Simulation summary

compound; space group; functional; energy of mixing from Pt3ZnO6 and Pt3ZnS6 in the Cmmm structure [meV/atom]
ZnPt₃SO₅; Pm, monoclinic; PBE; 27.84